First-principles data

With HISS, we obtain for PtAg$_8$ (space group #139) a D(E) averaged from about 0.2 eV below to about 0.2 eV above E$_F$ of 0.202 states/eV per atom. With DFT (r2SCAN), we obtain for an indium dopant on a germanium site (In$_\text{Ge}$) (site 4 of 5) in SnGe$_5$Te$_6$ (space group #8) (sublattice concentration 1/15) an a-axis lattice constant of 7.860 Å, a cell length b of 4.248 Å, a unit-cell parameter c of 20.96 Å, a mean distance between the dopant and its 6 nearest neighbours of 3.133 Å and a relative change in mean atomic volume of 0.669 %. Calculations on CsLaTeS (space group P1) with hybrid DFT (HSE06) yield a ΔE$_f$ of -1.86 eV/atom. With DFT (r2SCAN), we obtain for Ti$_6$Ga$_2$O (space group #225) an a-axis lattice constant of 8.091 Å. With evGW0@PBEsol, we obtain for BaIn$_2$O$_4$ (space group #11) a median photon energy of the optical transitions of 9.728 eV. Calculations on a cadmium dopant on a vanadium site (Cd$_\text{V}$) in MgV$_2$O$_5$ (space group #63) (25% Cd-doped) with rev-vdW-DF2+U+SOC (remark: doubtful: the moment doesn't fit the electron count, so bands are partly filled on this k-mesh) yield a net magnetic moment of the simulation cell (spin only) of 1.45 μ_B, a maximum site-projected spin moment of 0.821 μ_B and a largest single-atom μ$_{orb}$ (magnitude) of 0.011 μ_B. Calculations on the (100) surface plane of B19 TiAu martensite (slab thickness = 13.8 Å) with AM05 yield a net magnetic moment μ of 0.42 Bohr magnetons per atom. Calculations on In$_2$GaSb$_3$ (space group #12) with DFT (r2SCAN) yield a D(E) averaged from about 0.4 eV below to about 0.4 eV above E$_F$ of 0.575 states/eV per atom. Calculations on the (10-11) surface of W6Fe7 (space group R-3m) (12.0 Å film) with DFT (r2SCAN) (remark: doubtful) yield a surface formation energy of 3.23 J/m2. Calculations on a neutral tungsten-on-aluminum antisite (W$_\text{Al}$) (next to 8 Al, 2 Nb and 2 Ta) in TaNbWAl$_9$ (space group #42) (36-site supercell) with rMS-RPBEl yield a D(E) averaged from about 0.4 eV below to about 0.4 eV above E$_F$ of 0.359 states/eV per atom. Calculations on Cu substituting for Zn in MgTl2ZnF6 (space group Fm-3m) (1 in 4) with DFT (r2SCAN) yield an a-axis lattice constant of 8.196 Å, a mean distance between the dopant and its 6 nearest neighbours of 2.062 Å and a relative change in mean atomic volume of -0.137 %. Calculations on the (110) surface plane of Fe$_4$CoPd$_2$Ni (space group #99) (slab thickness = 3.7 Å) with DFT-PBEsol yield an average nearest-neighbor distance of 2.412 Å, a film thickness measured between the outermost atomic centers of 2.017 Å and a shortest nearest-neighbor distance of 2.323 Å. Calculations on Co$_3$NiCu$_3$ (space group #160) with DFT-PBEsol yield a net magnetic moment μ of 0.77 Bohr magnetons per atom. Calculations on Al$_2$PSb (space group #8) with hybrid DFT (HSE06) yield a calculated max. energy gap near E$_F$ of 1.357 eV and a calculated energy of the lowest unoccupied state relative to the highest occupied state of 1.357 eV. Calculations on the (100) surface of BaCaSb (space group P4/nmm) (9.9 Å film) with DFT (LDA) (remark: doubtful: it includes the strain energy of another functional's geometry) yield a surface formation energy of 0.58 J/m2. Calculations on an iron dopant on a nickel site (Fe$_\text{Ni}$) (site 2 of 2) in alpha-nickel molybdate (sublattice concentration 1/4) with DFT-PBEsol yield a calculated max. energy gap near E$_F$ of 0.665 eV and a calculated energy of the lowest unoccupied state relative to the highest occupied state of 0.000 eV. As measured, undoped NiMoO4 (C2/m) has an optical gap of 2.81 eV (powder, UV-Vis diffuse reflectance). Calculations on LiMoOsAl (space group #216) with MACE-MPA-0 (machine-learned potential) yield a bulk modulus B$_0$ of 218 GPa. With r²SCAN+SOC, we obtain for a cadmium dopant on an aluminum site (Cd$_\text{Al}$) (site 1 of 5) in MgLa$_2$Al$_7$ (space group #115) (sublattice concentration 1/28) a D(E) averaged from about 0.4 eV below to about 0.4 eV above E$_F$ of 0.426 states/eV per atom. With optB88-vdW, we obtain for the (010) surface plane of MnPt$_2$Zn$_8$ (space group #71) (slab thickness = 10.5 Å) (remark: not the ground state; doubtful: it includes the strain energy of another functional's geometry) a surface formation energy of 1.34 J/m2. With DFT (r2SCAN), we obtain for a neutral Co-on-Ga antisite (site 2 of 3) in Y4CoGa3 (space group Pmm2) (32-atom cell) a largest atomic shift in the host crystal of 0.175 Å. Calculations on the (110) surface of La3Au2As4 (space group C2/m) (7.9 Å film) with DFT-PBEsol yield a surface formation energy of 0.89 J/m2. Calculations on Co$_3$RhTe$_4$Br$_4$ (space group #160) with hybrid DFT (HSE06) yield a calculated E$_g$ of 1.47 eV. Calculations on a bismuth dopant on a germanium site (Bi$_\text{Ge}$) (site 4 of 5) in SnGe$_5$ (space group #186) (sublattice concentration 1/40) with DFT (r2SCAN) (remark: doubtful) yield an energy of substitution of 0.88 eV. Calculations on PdAg$_5$Sn$_2$ (space group #156) with DFT (r2SCAN) yield an a-axis lattice constant of 3.104 Å and a unit-cell parameter c of 18.30 Å.